r²SCAN run on Sr3Cu4 (Cmcm, #63) finished: bulk resistivity times mean free path along the axis where the product is largest = 38.2 ×10⁻¹⁶ Ω m²